Calculated properties

Calculations on the band of the O-H stretch of weakly hydrogen-bonded OH bonded to Si (one mode per cell) at the reacting site before the step O-SiH2I* + H2O → O-SiH2(OH)* + HI (earlier: SiH2I2 binds at O-H and loses I as HI) on α-cristobalite SiO$_{2}$(101) surface with 4.9 single silanol groups per nm² (lateral cell size 1.6 nm²) with rev-vdW-DF2 (remark: such values missed their lab check in r2SCAN+rVV10) yield an ω$_{harm}$ of 3542 cm⁻¹.